r2SCAN+rVV10 predicts that zirconium-doped HfO₂, orthorhombic, space group Pbcn (No. 60), 25% cation-site doping (zero external stress, random alloy modelled by one Hf₂₄Zr₈O₆₄ SQS) has a smallest of the three pseudocubic lattice parameters of 4.923 Å, an intermediate-length cell edge in the pseudocubic setting of 5.207 Å and a largest pseudocubic lattice parameter of 5.708 Å.
r2SCAN meta-GGA gives a Ga atom (bonded to 4 O; 3.74 Å from the defect) at an O vacancy (charge 0; the missing O was bonded to 1 In, 2 Ga and 1 Zn; nearest metals Zn at 1.5 Å, Ga at 1.7 Å, Ga at 2.3 Å, In at 2.4 Å and Ga at 3.7 Å) in low-density a-InGaZnO₄ model with ρ = 5.53 g·cm⁻³ (remark: not checked against measurements; a learned potential made the glass; with the core hole its sign may differ) an initial-state Ga 1s core-level shift (CLS) from the mean Ga binding energy in the defect-free film of -0.25 eV and a Ga 1s binding energy shift in the initial-state approximation, relative to the same atom without the defect of 0.00 eV.
optB86b-vdW gives a 4-layer stack of H-MoTe2 in AbA BcB CaC AbA stacking (stacking written from the bottom layer up, anion sites capitalized) (remark: not checked against measurements) an atom-averaged electrostatic potential of layer 2 minus that of layer 1 (counting from the bottom) of -46.6 mV, an atom-averaged electrostatic potential of layer 3 minus that of layer 2 (counting from the bottom) of -57.2 mV and an atom-averaged electrostatic potential of layer 4 minus that of layer 3 (counting from the bottom) of -63.8 mV.
ωB97M-V/C-PCM//B3LYP-D4 gives HF₂⁻-induced Si–O scission of SiF₃-OSi(NH₂)₃ (SiON cluster model) in water (3 extra explicit H2O, [etchant] = 1 M, associative pathway) (remark: this method missed its lab check) a free energy of the Si–O bond-breaking transition state TS4 relative to the isolated reactants at 25 °C of -13.3 kJ/mol, a ΔG_IM4 relative to the sum of the isolated reactants (adduct, T = 25 °C) of -27.0 kJ/mol, a Gibbs energy of the fifth transition state relative to the separated reactants (Si-F forms, 25 °C) of -9.7 kJ/mol, a relative Gibbs energy of intermediate 5 (adduct, 25 °C, separated reactants = 0) of -65.2 kJ/mol, a Gibbs energy of the sixth transition state relative to the separated reactants (4 H transfers, 25 °C) of -9.6 kJ/mol and a relative free energy ΔG of the adduct intermediate Int6 at 25 °C with the separated reactants taken as zero of -36.9 kJ/mol.
HSE06 on r2SCAN geometries predicts that a Zn atom (bonded to 3 O; 3.24 Å from the defect) at an O vacancy holding one H (charge -1; as H on metal; the missing O was bonded to 2 Ga and 1 Zn; nearest metals Ga at 1.6 Å, Zn at 2.0 Å, In at 3.0 Å, Zn at 3.2 Å and Zn at 3.4 Å) in amorphous In-Ga-Zn oxide (In:Ga:Zn = 1:1:2) (remark: such values missed their lab check; a learned potential made the glass; it may ionize in a larger cell; metals trap two of the electrons, and in HSE06 such forms are almost never as stable as charge +1; includes a lasting rearrangement of the glass; the sign means little, as η is near 1) has a C_Q (e²qQ/h) of ⁶⁷Zn of -49.6 MHz.
DFT (PBEsol) gives Cu segregant at the Ti-terminated Al(111)/TiN(111) coincidence interface (1 solute per 0.90 nm², 13:12 surface unit cell match, twist angle 16.1°, TiN strain -1.7% and -1.7%) (remark: not checked against measurements; an idealized interface, with no sites tried inside the TiN) a segregation energy at the most stable site, relative to a substitutional site in bulk Al (negative = favorable segregation) of -0.16 eV.
r2SCAN meta-GGA predicts that Mg at the Cu/SiO₂ coincidence phase boundary, (111) plane of Cu against the O-terminated (0001) plane of α-quartz SiO₂ (substituting for Cu on the interface plane, one solute atom per 0.66 nm², matched at 4:1 surface cells, rotated by 0°, SiO2 strained by 2.8% and 2.8%) (remark: not checked against measurements; an idealized interface, with no sites tried inside the SiO2; the solute relaxes over 1 Å off that site) has a segregation energy relative to a substitutional site in bulk Cu (negative = favorable segregation) of -1.53 eV.
ωB97M-V//ωB97X-D3(BJ) gives the gas-phase dissociative ionization e⁻ + Mo(NtBu)2 → Mo(NtBu)⁺ + NtBu + 2 e⁻ (remark: not checked against measurements; a ground state's spin is unsure) a thermodynamic threshold energy at 0 K of 10.54 eV.
ωB97M-V//r2SCAN+rVV10 predicts that the reaction Hf* + 4 Cl* + NH3(g) → Hf vacancy + HfCl4(NH3)(g) at a top Hf atom (originally bonded to 4 O and 3 Cl) on chlorinated monoclinic HfO2(-111), with 9.2 Cl per nm² (1.31 nm² cell) (remark: not checked against measurements; includes the strain of a crowded layer; may include a rearrangement of the surface) has an overall reaction energy per removed atom of 0.69 eV.
transition-state theory on ωB97M-V//r2SCAN+rVV10 gives the reaction O-H* + Ru(cymene)(chd) → O-Ru(chd)(cymene·H)* (Ru(cymene)(chd) = (1,3-cyclohexadiene)(p-cymene)ruthenium) at a full inhibitor layer of acetic acid (bound by AcOH + OH* → C2H3O2* + H2O; 0.7 per nm²) on methylated amorphous SiO2 (a model of SiOCH), with 2.8 Si-CH3 and 1.4 OH per nm² (1.45 nm² cell, gas at 10 Pa) (remark: not checked against measurements; an unconfirmed saddle; one patch of a glass that a learned potential made; the slab may have a lower form; with estimated vibrations) a log10 of the forward rate constant from the adsorbed state (s⁻¹) at 250 °C of -12.9.
r2SCAN meta-GGA predicts that rock-salt SnAs (Fm-3m) (remark: not checked against measurements) has a squared Drude plasma energy of 77.3 eV².
RPBE on rescaled r2SCAN geometries predicts that the F interstitial in Mo₃Al (#223) (in 1 bar HF + 1 bar H₂, provided no compound precipitates) (remark: not checked against measurements) has a log10 of the fluorine solubility (atoms per host atom) at 100 °C of -62.0, a log10 of the fluorine solubility (atoms per host atom) at 400 °C of -36.3 and a log10 of the fluorine solubility (atoms per host atom) at 800 °C of -24.3.
DD-RSH-CAM gives the Ni interstitial in monoclinic ZrO₂ (#14) (remark: a lower state may be missing; less sure for a partly filled d or f shell; the carriers may be the host's own; a charge may not be stable; this method missed its lab check) a (4+/2+) CTL above the VBM of 0.98 eV and a (4+/2+) CTL below the CBM of 5.30 eV.
r2SCAN + T-matrix and Boltzmann transport gives substitutional Ir in Si-I (neutral charge state, 1 unpaired electron, defect concentration 1 × 10²⁰ cm⁻³, T = 300 K, RTA) (remark: this method missed its lab check; leaves out scattering by the defect's spin or reorientation; rough, as its electronic state depends on the k-points) a 50% accumulation frequency of the lattice thermal conductivity of 3.9 THz and a mean free path below which phonons carry 50% of the heat of 63 nm.
LDA on r2SCAN+rVV10 geometries predicts that a ferroelectric o-phase (Pca21) Hf₀.₅Zr₀.₅O₂ (001) layer between two grounded Ru (0001) contacts (8 cation planes thick, ordered alloy, hcp Ru strained to fit the film, abrupt single-domain model, polarization counted from cubic fluorite, polarized from bottom to top, with one O vacancy in the outermost layer at the bottom interface, one per 79 Å², neutral cell) (remark: not checked against measurements; the electrode is strained by up to 5.9%) has a VFE (uncorrected, relative to O₂ at 0 K) of 3.72 eV.
r2SCAN+rVV10//rev-vdW-DF2 gives H loss from adsorbed cyclopentadienyl to give cyclo[CCHCHCHCH]* and H* on Al-terminated RuAl(100) (remark: the same calculation in rev-vdW-DF2 missed its lab check) an activation energy from the adsorbed reactant of 1.67 eV.